## In₃GaB₂As₆ in P3m1, no. 156
MACE-MPA-0 (machine-learned potential) results
bulk modulus B: 65 GPa

## Au4Ca4Bi3Sb in P-43m
HSE06 results
bulk modulus B: 57 GPa